Calculations on Pb2Sb2O7 in Fd-3m with DFT-r2SCAN yield a mass per unit volume of 8.32 g/cm³, an E_compound − E_competing phases of 93 meV atom⁻¹, a cohesive energy (E_coh) of 4.20 eV/atom and a density of states at the Fermi level of 0.37 per eV per atom.

With DFT-r2SCAN, we obtain for OsPtBe2 in Fm-3m a mass per unit volume of 15.18 g/cm³, an E_compound − E_competing phases of 158 meV atom⁻¹, a cohesive energy (E_coh) of 5.71 eV/atom and a density of states at the Fermi level of 0.65 per eV per atom.